| crystal | symmetry | theory | average QTAIM atomic volume of Y [Å^3] | average QTAIM atomic volume of Co [Å^3] | average QTAIM atomic volume of Zn [Å^3] |
|---|---|---|---|---|---|
| Zn<sub>2</sub>CoY<sub>8</sub> | C2/m | r²SCAN | 22.2 | 40.1 | 37.7 |